First-principles data

r2SCAN gives TiO2 (I41/amd) (anatase structure, in shear on (001) along [010], other stresses relaxed) (remark: past the first instability in r2SCAN) a minimum Ti–O distance at maximum stress among atoms that are neighbors in the unstrained crystal of 1.88 Å and a longest Ti-O distance at maximum stress among pairs that are neighbours in the undeformed lattice of 2.26 Å.